Simulation summary

We ran r2SCAN-D4/SMD//B3LYP-D4 on the oxidation of the Si–Si bond in the silicon cluster model Si(SiH3)F2-SiH3 by HO2⁻ in aqueous solution (stepwise oxidation mechanism, 4 additional explicit waters, etchant concentration 1 mol/L) (remark: this method missed its lab check; no saddle was found, so a constrained structure stands in for it; in ωB97M-V/SMD it lies below a neighboring minimum, so is no barrier from that side) and found that its ΔG of TS1 for Si-O bond formation at 25 °C with respect to the separate reactants is 19.6 kJ/mol.
We ran PBE0-D3(BJ)/SMD//B3LYP-D4 on the aqueous reaction Zn(OH)(H2O)2-OGa(OH)2(H2O) + HCl (Zn-O scission, cluster model of In, Ga, Zn or Sn oxide, e.g. IGZO, ITO) (3 more waters included explicitly, 1 mol dm⁻³ etchant with its components already associated, metal first takes up the new ligand) (remark: this method missed its lab check; includes the metal's uptake of water; the metal may hold too few waters; forms with a further bridge, which can be much lower, were left out) and found that its ΔG of TS1 for Zn-Cl bond formation at 25 °C with respect to the separate reactants is -43.8 kJ/mol.
When the wet-etch reaction in which aqueous F⁻ breaks the Si-Si bond of silicon modeled as a SiF3-Si(OH)3 cluster (microsolvated by 3 extra waters, 1 mol/L etchant, associative route) is calculated with ωB97M-V/SMD//B3LYP-D4 (remark: this method missed its lab check), the ΔG of TS1 for Si-F bond formation at 25 °C with respect to the separate reactants is 3.8 kJ/mol, the ΔG of the first intermediate (adduct) vs. separated reactants at 25 °C is -37.1 kJ/mol, the relative Gibbs energy of TS2 (Si-O formation and H transfer, 25 °C, separated reactants = 0) is 30.4 kJ/mol, the ΔG of the second intermediate vs. separated reactants (adduct, 25 °C) is 25.7 kJ/mol, the Gibbs free energy of TS3 relative to separated reactants (Si–Si cleavage, 25 °C) is 52.8 kJ/mol and the ΔG(INT3) vs. separated reactants (bond broken, new group on the center, 25 °C) is 24.9 kJ/mol.
We ran LC-ωPBE-D3(BJ)/SMD//B3LYP-D4 on aqueous acid attack by H3O⁺ on cluster-modeled low-k organosilicate (Si(CH3)(OH)2-OH) with hydrolytic Si-O bond rupture (microsolvated by 3 extra waters, 1 mol/L etchant, associative route) (remark: this method missed its lab check; in ωB97M-V/SMD it lies below a neighboring minimum, so is no barrier from that side; probably too high, as the hydronium must stay beside the bond) and found that its Gibbs energy of activation for TS1 measured from the separated reactants (Si-O formation and H transfer, 25 °C) is 74.7 kJ/mol and its G_rel of transition state 2 (H transfer and Si–O bond rupture, 25 °C, zero at the isolated reactants) is 71.8 kJ/mol.
When the aqueous reaction between the HF2⁻ anion and SiH(SiH3)F-H (a cluster analogue of silicon) that breaks the Si–H bond (microsolvated by 3 extra waters, 1 mol/L etchant, associative route) is calculated with DLPNO-CCSD(T)/CBS//B3LYP-D4 plus ωB97M-V/SMD solvation (remark: this method missed its lab check; no saddle was found, so a constrained structure stands in for it), the ΔG of TS1 for Si-F bond formation at 25 °C with respect to the separate reactants is 32.0 kJ/mol.
We ran ωB97M-V/C-PCM//B3LYP-D4 on the breaking of the Ge-O bond in a cluster model of GeO, Ge(OH)-OGeOH, on reaction with HCl in the aqueous phase (3 more waters included explicitly, 1 mol dm⁻³ etchant with its components already associated, proceeds associatively) (remark: this method missed its lab check; no saddle was found, so a constrained structure stands in for it) and found that its ΔG of TS1 for Ge-O bond formation at 25 °C with respect to the separate reactants is 20.2 kJ/mol.
We ran ωB97M-V/SMD//B3LYP-D4 on Si-H bond scission in Si(SiH3)F2-H by HF plus H3O⁺ in aqueous solution (model of silicon) (3 more waters included explicitly, 1 mol dm⁻³ etchant with its components already associated, proceeds associatively) (remark: this method missed its lab check; in ωB97M-V/SMD it lies below a neighboring minimum, so is no barrier from that side) and found that its Gibbs energy of activation for TS1 measured from the separated reactants (Si-F formation and H transfer, 25 °C) is 33.9 kJ/mol.
When the aqueous oxidation of the Si-Si bond of SiH(NH2)2-SiH3 (a cluster model of silicon-rich nitride) by H2O2 (3 further explicit waters, etchant at 1 mol/L, multistep oxidation) is calculated with PBE0-D3(BJ)/SMD//B3LYP-D4 (remark: this method missed its lab check; no saddle was found, so a constrained structure stands in for it), the ΔG of TS1 for Si-O bond formation at 25 °C with respect to the separate reactants is 54.5 kJ/mol.
We ran PBE0-D3(BJ)/SMD//B3LYP-D4 on Si-N bond breaking in silicon nitride (modeled by the cluster Si(NHSiH3)2F-NHSiH3) by an aqueous etchant of HF plus H3PO4 (3 more waters included explicitly, 1 mol dm⁻³ etchant with its components already associated, proceeds associatively) (remark: this method missed its lab check; no saddle was found, so a constrained structure stands in for it) and found that its ΔG of TS1 for Si-F bond formation at 25 °C with respect to the separate reactants is 39.3 kJ/mol.
We ran LC-ωPBE-D3(BJ)/SMD//B3LYP-D4 on the combined attack of HF and H3O⁺ on a SiF3-NHSi(CH3)3 cluster representing SiCN with Si–N bond rupture in aqueous medium (3 more waters included explicitly, 1 mol dm⁻³ etchant with its components already associated, proceeds associatively) (remark: this method missed its lab check; no saddle was found, so a constrained structure stands in for it) and found that its Gibbs energy of activation for TS1 measured from the separated reactants (Si-F formation and H transfer, 25 °C) is 44.6 kJ/mol.
We ran PBE0-D3(BJ)/SMD//B3LYP-D4 on the reaction Si(OH)3-SiH(SiH3)2 + H2O (Si-Si cleavage, aqueous, Si cluster model) (associative reaction in pure water with 3 more waters included explicitly) (remark: this method missed its lab check; in ωB97M-V/SMD it lies below a neighboring minimum, so is no barrier from that side) and found that its ΔG of TS1 for Si-O bond formation at 25 °C with respect to the separate reactants is 57.2 kJ/mol and its free energy of the third activated complex (H transfer) relative to the sum of the individual reactant free energies at 25 °C is 39.3 kJ/mol.
We ran ωB97M-V/C-PCM//B3LYP-D4 on HF2⁻-induced Si–Si bond breaking in SiH(OSiH3)(SiH3)–SiH3 in water (cluster model for native silicon oxide) (microsolvated by 3 extra waters, 1 mol/L etchant, associative route) (remark: this method missed its lab check; no saddle was found, so a constrained structure stands in for it; in ωB97M-V/SMD it lies below a neighboring minimum, so is no barrier from that side) and found that its ΔG of TS1 for Si-F bond formation at 25 °C with respect to the separate reactants is 34.1 kJ/mol.